| formula | system | functional | remark | average length of the stretching bonds [angstrom] | longitudinal Cartesian force constant between the bonded atoms [eV/Å²] | hydrogen-to-oxygen distance in the hydrogen bond [angstrom] |
|---|---|---|---|---|---|---|
| OH-terminated α-cristobalite SiO2(101) with 4.9 single Si-OH groups per nm² | band of the O-H stretch of weakly hydrogen-bonded OH bonded to Si (the lower in wavenumber of 2 such; one mode per cell) at the reacting site after the step O-Ru(C5H5)* + HCOOH → O-Ru(O2CH)* + CpH (earlier: RuCp2 binds at O-H and loses Cp as CpH), 1.6 nm² supercell | r2SCAN+rVV10 | the product may have lower forms | 0.968 | 47.1 | 2.23 |